Computed values

## CoSi<sub>2</sub>(111) (bare, Si-Co-Si termination), surface Co atom (bonded to 6 Si, and to O and Mo of the adsorbate; 0.5 Å below the adsorbate-free surface's top heavy atom; one of 2 alike) beside intact adsorbed MoO2Cl2, adsorption density 0.91 nm⁻²
r2SCAN ΔSCF on r2SCAN+rVV10 geometries results
remark: its lab check passed, but had no case like this; partly dissociated, with a bond stretched by over 18%; its calibration, in a metal, may not carry over
Co 2p3/2 BE (vs. E<sub>F</sub>, one-point calibration to experiment): 778.49 eV